We ran LAK on r2SCAN geometries on an O atom (bonded to 2 In and 2 Zn; 3.71 Å from the defect) at an O vacancy (charge 0; the missing O was bonded to 2 In and 2 Zn; nearest metals Zn at 1.7 Å, In at 1.9 Å, In at 2.3 Å, Zn at 2.3 Å and Zn at 2.9 Å) in amorphous In-Zn oxide (In:Zn = 1:5) (remark: such values missed their lab check; a learned potential made the glass; it may ionize in a larger cell) and found that its ¹⁷O quadrupole coupling constant (C_Q) is -2.51 MHz.
When an O atom (bonded to 2 In and 2 Ga; to 1 In and 2 Ga without the defect; 2.59 Å from the defect) at interstitial H (charge -1; as H on metal; nearest metals Ga at 1.6 Å, In at 2.0 Å, Ga at 2.7 Å, In at 2.7 Å and Ga at 3.3 Å) in a-In-Ga-O (cation ratio In:Ga = 1:1) is calculated with r²SCAN (remark: such values missed their lab check; a learned potential made the glass; usually not the lowest form at this charge), the ¹⁷O quadrupole coupling constant (C_Q) is -2.01 MHz and the EFG tensor asymmetry is 0.50.